First-principles data

Task: estimate the r2SCAN+rVV10 result for the reaction N-H* + TaCl5 → N-TaCl4* + HCl on a-Si3N4 with 4.3 NH2/nm² and 4.3 NH/nm² (1.16 nm² supercell) (remark: its edge-sharing tetrahedra may be unusually reactive; one patch of a glass that a learned potential made; the slab has a lower form).
Answer: length of the new Ta-N bond in the product 1.97 Å